Simulation summary

According to r²SCAN, the Y-Pd-Ga-Al compound Y2Pd3Ga4Al (#115) has a mean Bader charge (Y) of 1.77 e, a mean Bader charge (Pd) of -1.22 e, a mean Bader charge (Ga) of -0.29 e and a mean Bader charge (Al) of 1.27 e. According to r²SCAN, the Au-Ga-Bi compound Au7GaBi2 (#115) has a mean Bader charge (Au) of -0.30 e, a mean Bader charge (Ga) of 0.68 e and a mean Bader charge (Bi) of 0.71 e. At the r²SCAN level, the Ca-Au-Zn compound CaAu2Zn2 (#139) shows a mean Bader charge (Ca) of 1.49 e, a mean Bader charge (Au) of -0.93 e and a mean Bader charge (Zn) of 0.18 e. At the r²SCAN level, the strontium ruthenium silicide SrRuSi2 (#11) shows a mean Bader charge (Sr) of 1.33 e, a mean Bader charge (Ru) of -1.13 e and a mean Bader charge (Si) of -0.10 e.